Relaxed structures from a DFT study of Si on Al's site next to a vacancy of O in Al2O3 (C2/m); at a 3-fold site of O

They can include metastable forms, forms that only their symmetry keeps from distorting, and reference structures, such as a clean host or a free molecule. Many lattices were held, and may come from another functional. Learned potentials proposed many of the starting structures, and made any amorphous part.

A supercell with the defect (39 Al, 59 O and 1 Si atoms, net moment 1 μB), relaxed in r2SCAN:
99
Lattice="4.5511 -7.275 5.4425 -4.5511 -7.275 -5.4425 2.7066 0 -10.9108" pbc="T T T"
Al -1.17 -7.282 -14.74
O -0.692 -7.303 -13.051
Al -1.089 -8.727 -11.898
Al -1.033 -5.865 -11.896
O 0.747 -11.652 -11.26
O 0.764 -8.745 -11.267
O 0.767 -5.826 -11.261
O 0.742 -2.915 -11.269
O -1.191 -7.311 -10.504
Al 0.607 -10.166 -9.93
Al 0.617 -7.283 -9.887
Al 0.606 -4.363 -9.892
O 2.43 -13.098 -9.566
O 2.444 -10.2 -9.594
O 2.454 -7.281 -9.583
O 2.446 -4.367 -9.583
O 2.444 -1.458 -9.593
Al 3.384 -11.649 -9.3
Al 3.38 -8.744 -9.304
Al -2.523 -7.276 -9.305
Al 3.382 -5.822 -9.297
Al 3.378 -2.91 -9.297
O 0.272 -11.598 -8.753
O 0.313 -8.748 -8.766
O 0.303 -5.824 -8.764
O 0.293 -2.903 -8.765
O 3.787 -11.671 -7.591
O 3.71 -8.784 -7.578
O -2.138 -7.266 -7.592
O 3.759 -5.836 -7.581
O 3.779 -2.917 -7.587
Si 0.602 -11.849 -7.105
Al 0.685 -8.817 -7.059
Al 0.7 -5.829 -7.055
Al 0.703 -2.84 -7.057
O 1.521 -10.402 -6.811
O 1.605 -7.325 -6.769
O 1.614 -4.344 -6.775
O 1.631 -1.367 -6.779
Al -2.444 -8.721 -6.451
Al 3.446 -7.303 -6.451
Al -2.436 -5.816 -6.452
Al 3.452 -4.368 -6.45
Al 3.456 -10.245 -6.442
O -0.604 -11.569 -5.859
O -0.607 -8.731 -5.819
O 5.283 -7.288 -5.836
O -0.604 -5.818 -5.819
O -0.604 -2.901 -5.819
O 3.323 -11.642 -5.085
O 3.292 -8.751 -5.096
O -2.594 -7.271 -5.09
O 3.304 -5.822 -5.084
O 3.314 -2.914 -5.092
Al -0.758 -10.166 -4.463
Al -0.761 -7.267 -4.46
Al 5.137 -5.836 -4.474
Al -0.759 -4.355 -4.461
Al 5.147 -8.726 -4.445
O 1.093 -13.095 -4.202
O 1.084 -10.175 -4.149
O 1.078 -7.27 -4.13
O 1.077 -4.357 -4.134
O 1.081 -1.452 -4.13
Al 2.014 -11.634 -3.86
Al 2.015 -8.723 -3.836
Al 2.007 -5.814 -3.84
Al 2.017 -2.904 -3.849
O -1.052 -11.643 -3.336
O -1.065 -8.726 -3.323
O 4.875 -7.261 -3.323
O -1.068 -5.812 -3.322
O -1.082 -2.901 -3.322
O 2.41 -11.641 -2.151
O 2.424 -8.727 -2.137
O 2.399 -5.803 -2.136
O 2.412 -2.898 -2.143
Al -0.671 -11.638 -1.616
Al -0.662 -8.723 -1.614
Al 5.346 -7.018 -1.593
Al -0.659 -5.821 -1.614
Al -0.68 -2.905 -1.613
O 0.264 -13.094 -1.322
O 0.27 -10.185 -1.331
O 0.281 -7.273 -1.322
O 0.26 -4.356 -1.323
O 0.265 -1.454 -1.323
Al 2.116 -10.182 -1.008
Al 2.139 -7.269 -1.008
Al 2.09 -4.348 -1.006
O 3.966 -7.255 -0.357
O 1.96 -11.641 0.353
O 1.963 -8.724 0.358
O 1.968 -5.8 0.362
O 1.957 -2.907 0.361
Al 3.799 -8.721 0.972
Al 3.785 -5.84 0.986
O 3.467 -7.275 2.134
Al 3.88 -7.276 3.838

A supercell with the defect (39 Al, 59 O and 1 Si atoms, net moment 1 μB), relaxed in HSE06:
99
Lattice="4.5511 -7.275 5.4425 -4.5511 -7.275 -5.4425 2.7066 0 -10.9108" pbc="T T T"
Al -1.172 -7.283 -14.739
O -0.689 -7.307 -13.051
Al -1.089 -8.729 -11.899
Al -1.032 -5.869 -11.896
O 0.747 -11.653 -11.261
O 0.765 -8.747 -11.269
O 0.767 -5.827 -11.263
O 0.742 -2.917 -11.271
O -1.188 -7.313 -10.501
Al 0.608 -10.165 -9.931
Al 0.618 -7.283 -9.885
Al 0.607 -4.362 -9.892
O 2.431 -13.099 -9.564
O 2.445 -10.202 -9.595
O 2.456 -7.282 -9.584
O 2.447 -4.368 -9.584
O 2.445 -1.458 -9.593
Al 3.383 -11.65 -9.299
Al 3.377 -8.746 -9.303
Al -2.524 -7.276 -9.307
Al 3.381 -5.822 -9.296
Al 3.376 -2.911 -9.296
O 0.27 -11.595 -8.751
O 0.319 -8.749 -8.766
O 0.308 -5.823 -8.764
O 0.298 -2.903 -8.766
O 3.78 -11.674 -7.589
O 3.703 -8.787 -7.576
O -2.143 -7.265 -7.593
O 3.755 -5.837 -7.58
O 3.776 -2.92 -7.587
Si 0.596 -11.841 -7.107
Al 0.687 -8.817 -7.06
Al 0.702 -5.829 -7.055
Al 0.706 -2.839 -7.057
O 1.516 -10.405 -6.812
O 1.604 -7.326 -6.768
O 1.613 -4.344 -6.774
O 1.632 -1.368 -6.779
Al -2.445 -8.721 -6.452
Al 3.445 -7.305 -6.45
Al -2.437 -5.816 -6.452
Al 3.457 -10.248 -6.441
Al 3.451 -4.369 -6.45
O -0.606 -11.567 -5.867
O -0.608 -8.731 -5.822
O 5.282 -7.288 -5.838
O -0.605 -5.818 -5.822
O -0.604 -2.9 -5.822
O 3.322 -11.642 -5.083
O 3.293 -8.751 -5.093
O -2.593 -7.27 -5.088
O 3.305 -5.822 -5.081
O 3.314 -2.914 -5.091
Al -0.758 -10.165 -4.464
Al -0.76 -7.266 -4.46
Al 5.137 -5.837 -4.472
Al -0.759 -4.355 -4.461
Al 5.148 -8.725 -4.443
O 1.094 -13.094 -4.207
O 1.084 -10.174 -4.151
O 1.079 -7.269 -4.131
O 1.078 -4.357 -4.135
O 1.082 -1.451 -4.132
Al 2.011 -11.634 -3.86
Al 2.013 -8.722 -3.836
Al 2.005 -5.813 -3.839
Al 2.015 -2.904 -3.849
O -1.046 -11.644 -3.338
O -1.06 -8.726 -3.324
O 4.881 -7.259 -3.321
O -1.064 -5.812 -3.322
O -1.079 -2.901 -3.323
O 2.404 -11.641 -2.151
O 2.419 -8.727 -2.136
O 2.396 -5.802 -2.135
O 2.405 -2.897 -2.142
Al -0.67 -11.637 -1.617
Al -0.66 -8.723 -1.615
Al 5.355 -7.014 -1.591
Al -0.658 -5.821 -1.615
Al -0.679 -2.905 -1.614
O 0.263 -13.093 -1.321
O 0.269 -10.185 -1.331
O 0.281 -7.272 -1.322
O 0.259 -4.356 -1.323
O 0.264 -1.454 -1.322
Al 2.115 -10.182 -1.008
Al 2.14 -7.268 -1.008
Al 2.087 -4.347 -1.006
O 3.967 -7.253 -0.359
O 1.961 -11.641 0.356
O 1.963 -8.724 0.361
O 1.969 -5.799 0.364
O 1.957 -2.907 0.363
Al 3.8 -8.72 0.971
Al 3.786 -5.842 0.985
O 3.472 -7.275 2.134
Al 3.881 -7.276 3.838

A supercell with the defect (39 Al, 59 O and 1 Si atoms, net moment 1 μB), relaxed in PBEsol:
99
Lattice="4.5511 -7.275 5.4425 -4.5511 -7.275 -5.4425 2.7066 0 -10.9108" pbc="T T T"
Al -1.167 -7.282 -14.736
O -0.673 -7.302 -13.046
Al -1.085 -8.729 -11.897
Al -1.04 -5.862 -11.894
O 0.748 -11.652 -11.25
O 0.765 -8.743 -11.259
O 0.767 -5.826 -11.252
O 0.742 -2.915 -11.26
O -1.195 -7.31 -10.513
Al 0.608 -10.167 -9.929
Al 0.617 -7.282 -9.887
Al 0.605 -4.364 -9.893
O 2.426 -13.098 -9.559
O 2.443 -10.2 -9.592
O 2.453 -7.281 -9.582
O 2.443 -4.368 -9.581
O 2.441 -1.459 -9.59
Al 3.39 -11.649 -9.297
Al 3.386 -8.744 -9.304
Al -2.521 -7.276 -9.305
Al 3.389 -5.821 -9.296
Al 3.384 -2.911 -9.295
O 0.261 -11.599 -8.753
O 0.297 -8.748 -8.767
O 0.284 -5.824 -8.766
O 0.275 -2.905 -8.767
O 3.806 -11.67 -7.588
O 3.726 -8.783 -7.575
O -2.123 -7.265 -7.591
O 3.779 -5.836 -7.578
O 3.801 -2.918 -7.584
Si 0.607 -11.858 -7.102
Al 0.684 -8.822 -7.06
Al 0.697 -5.831 -7.057
Al 0.7 -2.841 -7.059
O 1.528 -10.406 -6.812
O 1.609 -7.328 -6.771
O 1.618 -4.345 -6.777
O 1.637 -1.369 -6.781
Al -2.443 -8.721 -6.452
Al 3.448 -7.302 -6.45
Al -2.436 -5.816 -6.452
Al 3.455 -10.243 -6.441
Al 3.454 -4.369 -6.449
O -0.598 -11.572 -5.848
O -0.606 -8.729 -5.813
O 5.284 -7.289 -5.828
O -0.604 -5.818 -5.813
O -0.603 -2.902 -5.813
O 3.32 -11.645 -5.093
O 3.29 -8.752 -5.103
O -2.597 -7.27 -5.098
O 3.303 -5.823 -5.091
O 3.314 -2.915 -5.099
Al -0.761 -10.165 -4.462
Al -0.764 -7.266 -4.462
Al 5.135 -5.837 -4.47
Al -0.762 -4.354 -4.463
Al 5.145 -8.728 -4.445
O 1.09 -13.093 -4.209
O 1.079 -10.173 -4.147
O 1.073 -7.269 -4.129
O 1.073 -4.355 -4.132
O 1.076 -1.452 -4.128
Al 2.017 -11.632 -3.858
Al 2.018 -8.722 -3.834
Al 2.009 -5.813 -3.84
Al 2.022 -2.904 -3.847
O -1.07 -11.643 -3.339
O -1.085 -8.724 -3.326
O 4.859 -7.263 -3.32
O -1.088 -5.811 -3.326
O -1.105 -2.9 -3.326
O 2.424 -11.641 -2.149
O 2.441 -8.728 -2.135
O 2.418 -5.801 -2.135
O 2.431 -2.898 -2.14
Al -0.678 -11.636 -1.617
Al -0.667 -8.721 -1.617
Al 5.352 -7.022 -1.592
Al -0.666 -5.82 -1.617
Al -0.687 -2.905 -1.616
O 0.266 -13.093 -1.325
O 0.272 -10.183 -1.334
O 0.286 -7.271 -1.326
O 0.263 -4.355 -1.327
O 0.268 -1.454 -1.326
Al 2.116 -10.181 -1.008
Al 2.143 -7.268 -1.01
Al 2.093 -4.348 -1.008
O 3.971 -7.257 -0.355
O 1.958 -11.64 0.344
O 1.962 -8.722 0.348
O 1.968 -5.8 0.351
O 1.957 -2.907 0.352
Al 3.797 -8.72 0.97
Al 3.784 -5.836 0.981
O 3.448 -7.273 2.129
Al 3.874 -7.275 3.835

A supercell with the defect (39 Al, 59 O and 1 Si atoms, net moment 1 μB), relaxed in RPBE:
99
Lattice="4.5511 -7.275 5.4425 -4.5511 -7.275 -5.4425 2.7066 0 -10.9108" pbc="T T T"
Al -1.168 -7.284 -14.735
O -0.658 -7.304 -13.052
Al -1.08 -8.73 -11.902
Al -1.051 -5.865 -11.9
O 0.77 -8.743 -11.258
O 0.767 -5.827 -11.252
O 0.745 -2.917 -11.259
O 0.754 -11.653 -11.247
O -1.201 -7.31 -10.515
Al 0.604 -10.166 -9.924
Al 0.612 -7.281 -9.884
Al 0.599 -4.366 -9.89
O 2.423 -13.099 -9.551
O 2.44 -10.199 -9.586
O 2.45 -7.28 -9.577
O 2.44 -4.369 -9.576
O 2.438 -1.461 -9.585
Al 3.389 -11.649 -9.298
Al 3.388 -8.743 -9.305
Al -2.521 -7.276 -9.305
Al 3.391 -5.822 -9.297
Al 3.383 -2.913 -9.295
O 0.281 -8.747 -8.762
O 0.268 -5.824 -8.761
O 0.258 -2.907 -8.762
O 0.246 -11.599 -8.744
O 3.813 -11.672 -7.592
O 3.745 -8.782 -7.581
O -2.109 -7.265 -7.596
O 3.796 -5.836 -7.584
O 3.818 -2.92 -7.59
Si 0.614 -11.857 -7.099
Al 0.683 -8.82 -7.06
Al 0.697 -5.83 -7.057
Al 0.701 -2.839 -7.059
O 1.535 -10.403 -6.814
O 1.613 -7.327 -6.777
O 1.622 -4.344 -6.782
O 1.642 -1.37 -6.784
Al -2.44 -8.721 -6.457
Al 3.454 -7.303 -6.455
Al -2.433 -5.816 -6.456
Al 3.459 -4.369 -6.454
Al 3.46 -10.244 -6.446
O -0.592 -11.573 -5.851
O -0.602 -8.729 -5.812
O 5.289 -7.289 -5.824
O -0.6 -5.818 -5.813
O -0.598 -2.902 -5.813
O 3.31 -11.648 -5.097
O 3.286 -8.752 -5.104
O -2.603 -7.27 -5.099
O 3.299 -5.823 -5.091
O 3.31 -2.916 -5.099
Al -0.766 -10.165 -4.458
Al -0.77 -7.265 -4.458
Al 5.131 -5.839 -4.462
Al -0.768 -4.354 -4.459
Al 5.14 -8.727 -4.437
O 1.088 -13.094 -4.208
O 1.075 -10.173 -4.141
O 1.069 -7.269 -4.126
O 1.069 -4.355 -4.128
O 1.073 -1.453 -4.123
Al 2.015 -11.633 -3.858
Al 2.017 -8.722 -3.836
Al 2.008 -5.813 -3.841
Al 2.021 -2.904 -3.848
O -1.084 -11.644 -3.335
O -1.1 -8.724 -3.321
O 4.849 -7.262 -3.307
O -1.105 -5.81 -3.321
O -1.122 -2.9 -3.322
O 2.439 -11.642 -2.155
O 2.457 -8.728 -2.143
O 2.434 -5.801 -2.143
O 2.443 -2.897 -2.146
Al -0.679 -11.636 -1.618
Al -0.666 -8.72 -1.617
Al 5.374 -7.008 -1.586
Al -0.67 -5.821 -1.616
Al -0.689 -2.905 -1.616
O 0.267 -13.093 -1.331
O 0.274 -10.184 -1.339
O 0.289 -7.269 -1.332
O 0.264 -4.356 -1.333
O 0.268 -1.454 -1.331
Al 2.121 -10.181 -1.015
Al 2.151 -7.267 -1.019
Al 2.096 -4.348 -1.015
O 3.981 -7.255 -0.358
O 1.952 -11.64 0.342
O 1.959 -8.721 0.344
O 1.964 -5.799 0.348
O 1.952 -2.908 0.35
Al 3.793 -8.72 0.972
Al 3.781 -5.838 0.982
O 3.433 -7.274 2.133
Al 3.873 -7.275 3.834
